DFT results

Within rVV10, Zr<sub>3</sub>SSe<sub>5</sub> (P3m1) (at 4 GPa) is found to have a volume per atom of 23.4 A^3/atom.